{"compound": "La3Re3O11", "space_group": "Pn-3", "method": "DFT (PBEsol)", "formation energy [eV per atom]": -2.5}
{"compound": "CaVC", "space_group": "P4/nmm", "method": "DFT (r2SCAN)", "formation energy [eV per atom]": -0.2}
{"compound": "Ti2Ni4P3", "space_group": "Pm", "method": "r2SCAN+rVV10", "formation energy [eV per atom]": -0.9}
{"compound": "Mo2SiO6", "space_group": "P21", "method": "DFT (r2SCAN)", "formation energy [eV per atom]": -2.4}
{"compound": "BaLa5Ga3", "space_group": "Pnma", "system": "no spin", "method": "DFT (r2SCAN)", "formation energy [eV per atom]": -0.4}
{"compound": "YCoMnO5", "space_group": "P4/mmm", "method": "r2SCAN+U", "formation energy [eV per atom]": -2.1}
{"compound": "Fe4Ga2O9", "space_group": "P-3c1", "method": "DFT (r2SCAN)", "formation energy [eV per atom]": -1.8}
{"compound": "Pb2InGaTe5", "space_group": "Pna21", "method": "r2SCAN+rVV10", "formation energy [eV per atom]": -0.4}